Computed values

compound & case & theory & remark & result \\
\hline
adsorbate-free GaN(11-20) & reaction Mg(C5H5)2(g) → MgC5H5* + C5H5* (dissociative adsorption; MgC5H5 goes to the Ga atom and C5H5 to the N atom) at two top atoms that surface each other across a trough (bare Ga and bare N), 1.14 nm² cell & r²SCAN+rVV10 & crowded by its periodic images; the saddle covers only a later part of the step & QTAIM (Bader) charge of the reacting N atom at the transition state -1.39 e; QTAIM (Bader) charge of the reacting Ga atom at the transition state 1.53 e; QTAIM (Bader) charge of the reacting Mg atom at the transition state 1.70 e \\
a-SiO$_2$ slab with 4.1 surface OH per nm² & reaction [C4H12NSi]* + Ru(dmbd)(CO)3 → [C4H12NSi]Ru(dmbd)(CO)2* + CO (Ru(dmbd)(CO)3 = tricarbonyl(2,3-dimethylbutadiene)ruthenium) at a full inhibitor layer of bis(dimethylamino)dimethylsilane (bound by SiMe2(NMe2)2 + H* → SiC4H12N* + C2H7N; 2.1 per nm²), less one molecule per cell,, 1.45 nm² cell & r²SCAN+rVV10 & an unconfirmed saddle; one patch of a glass that a learned potential made; the reference layer relaxed to a lower form; the slab has a lower form & partial charge of the reacting N atom at the transition state from Bader analysis -1.46 e; partial charge of the reacting Ru atom at the transition state from Bader analysis 0.86 e; partial charge of the reacting C atom at the transition state from Bader analysis 1.08 e \\
a-Al$_2$O$_3$ slab with 7.2 surface OH per nm² & reaction [C6H5N]H* + MoO2Cl2 → [C6H5N]MoO2Cl* + HCl at a full inhibitor layer of aniline (bound by aniline + OH* → C6H6N* + H2O; 4.5 per nm²), less one molecule per cell,, 1.11 nm² cell & r²SCAN+rVV10 & one patch of a glass that a learned potential made; the slab has a lower form & partial charge of the reacting N atom at the transition state from Bader analysis -1.47 e; partial charge of the reacting H atom at the transition state from Bader analysis 0.42 e; partial charge of the reacting Mo atom at the transition state from Bader analysis 2.47 e; partial charge of the reacting Cl atom at the transition state from Bader analysis -0.59 e \\
bare Ru(0001) surface & reaction C6H6N* + H2 → aniline + H* at a full inhibitor layer of aniline (bound by aniline → C6H6N* + ½ H2; 1.9 per nm²), 1.57 nm² cell & r²SCAN+rVV10 & - & partial charge of the reacting N atom at the transition state from Bader analysis -1.17 e \\
amorphous Si$_3$N$_4$ film surface with NH$_2$ and NH site densities of 4.3 and 4.3 nm⁻², respectively & reaction N-H* + Mo(MeCp)(CO)2(NO) → N-Mo(CO)2(NO)* + MeCpH (Mo(MeCp)(CO)2(NO) = dicarbonyl(methylcyclopentadienyl)(nitrosyl)molybdenum) at a full inhibitor layer of acetic acid (bound by AcOH + NH2* → C2H3O2* + NH3; 4.3 per nm²), less one molecule per cell,, 1.16 nm² cell & r²SCAN+rVV10 & one patch of a glass that a learned potential made; the slab has a lower form & partial charge of the reacting N atom at the transition state from Bader analysis -1.71 e; partial charge of the reacting H atom at the transition state from Bader analysis 0.32 e; partial charge of the reacting Mo atom at the transition state from Bader analysis 1.71 e; partial charge of the reacting C atom at the transition state from Bader analysis -0.16 e \\
AlN(0001) with 3/4 ML NH$_2$ and 1/4 ML NH$_3$ on the top-layer Al atoms & reaction N-H* + RuCpEt(CO)2 → N-Ru(C5H5)(CO)2* + C2H6 (RuCpEt(CO)2 = dicarbonyl(cyclopentadienyl)(ethyl)ruthenium), 1.00 nm² cell & r²SCAN+rVV10 & the polar slab has an unscreened field & partial charge of the reacting N atom at the transition state from Bader analysis -1.50 e; partial charge of the reacting H atom at the transition state from Bader analysis 0.30 e; partial charge of the reacting Ru atom at the transition state from Bader analysis 0.90 e; partial charge of the reacting C atom at the transition state from Bader analysis -0.35 e \\
bare W(110) surface & reaction toluidine → C7H8N* + H* (by N-H scission; toluidine = p-toluidine), 1.13 nm² cell & r²SCAN+rVV10 & - & partial charge of the reacting N atom at the transition state from Bader analysis -1.19 e; partial charge of the reacting H atom at the transition state from Bader analysis 0.02 e \\